Calculated properties

* B19′ NiTi(100) surface, 11.3 Å film: PBEsol E_surf 2.35 J/m2
* Y3CoAl3Sn2 (P-62m), (10-10) surface, 12.4 Å film: r2SCAN+rVV10 E_surf 1.25 J/m2
* Ba2Mg6Ge3 (P31m), Sn substituting for Ge, 1 in 9: PBEsol electronic density of states near the Fermi level (within about 0.4 eV) 0.392 states/eV per atom
* LaRuSn (C2/m), (001) surface, 9.9 Å film: r2SCAN theoretical band gap 0.00 eV
* Cu4Sc3Y (P4/mmm, #123), zirconium substitutional on scandium (site 3 of 3), 1 in 12: PET-OMat-S (machine-learned potential) substitution energy E_sub 0.31 eV
* Sb4Te7Y (P-3m1, #164), manganese substitutional on antimony (6-fold site), 1 in 12: rVV10 (remark: doubtful) substitution energy E_sub 0.01 eV
* K2P3 (Fddd, #70), neutral potassium vacancy defect (10-fold site), 40-atom cell, K-rich: PET-OMat-S (machine-learned potential) E_form 1.37 eV
* HgS2Te3Zn4 (R3m, #160): r2SCAN+rVV10 cell volume per atom 25.7 Å3/atom
* PtSSe2Y4 (P2/m, #10), lanthanum substitutional on yttrium (next to 2 Pt, 1 S and 3 Se), 1 in 16: mBEEF (remark: doubtful: it includes the strain energy of another functional's geometry) substitution energy E_sub -0.13 eV
* CdPb2Te3(001) surface (Immm, #71), 6.6 Å film: HISS ionisation energy 4.56 eV
* Cd4GeO8Sn (F-43m, #216), neutral tin vacancy defect, 56-atom cell: Hartree-Fock net magnetic moment of the simulation cell (spin only) 4 Bohr magnetons, largest atomic spin magnetic moment 0.908 Bohr magnetons
* La3N2S (P-3m1), (11-20) surface, 9.5 Å film: optB88-vdW (remark: doubtful: it includes the strain energy of another functional's geometry) E_surf 1.39 J/m2
* Hf2PtSe4Te2, neutral tellurium-on-selenium antisite (site 2 of 4) in a sheet, 27-atom cell: mTASK (remark: doubtful) ionisation energy 4.85 eV
* BaPt(11-20) surface (P63/mmc, #194), 10.0 Å film: r2SCAN vacuum work function 2.32 eV
* Al3GaInSb5 (Cm, #8): BEEF-vdW (remark: doubtful: it includes the strain energy of another functional's geometry) ΔEf -0.13 eV/atom
* RhAuSn2 (P-3m1), Fe substituting for Rh, 1 in 9: r2SCAN+rVV10 (remark: doubtful) net magnetic moment of the simulation cell (spin only) 2.402 Bohr magnetons
* NbSeSi (P4/nmm, #129), arsenic substitutional on silicon, 1 in 8: r2SCAN+D3(BJ)-ATM electronic density of states near the Fermi level (within about 0.4 eV) 0.392 states/eV per atom
* A15 V3Ge (Pm-3n), Cu substituting for V, 1 in 24: HSE06 electronic density of states near the Fermi level (within about 0.4 eV) 0.663 states/eV per atom
* ordered Ta0.2Nb0.8Mo(110) surface (P4/mmm, #123), 4.5 Å film: PBEsol vacuum work function 4.51 eV
* Ti5GeSi2 (Ama2), neutral Ti-on-Ge antisite, 32-atom cell, from the pure elements: PET-OMat-S (machine-learned potential) E_form 2.80 eV
* Ru3Si2Zn (P4/mmm, #123): PET-MAD-S 1.6 (machine-learned potential) (remark: without LO-TO splitting) top zone-centre optical mode 394 cm⁻¹
* YZr4Ru5 (P4/mmm): LDA electronic density of states near the Fermi level (within about 0.2 eV) 0.296 states/eV per atom
* Ag2Mg4Pd (R-3m, #166), platinum substitutional on silver, 1 in 8: r2SCAN a-axis lattice constant 4.563 angstrom, lattice constant c 22.02 angstrom, mean dopant–neighbour distance over the 11 closest atoms 2.841 angstrom, volume change per atom -1.028 %
* O2Te(010) surface (Fdd2, #43), 7.9 Å film: PBEsol E_surf 0.52 J/m2